Calculated properties

1. CH3CNC on Rh(111): rev-vdW-DF2 minimum bond length from adsorbed-species carbon to surface rhodium 1.99 angstrom, maximum C–N bond distance in the adsorbate 1.35 angstrom, intramolecular C–C bond length of the adsorbed species 1.49 angstrom, C–H bond distance in the adsorbate 1.10 angstrom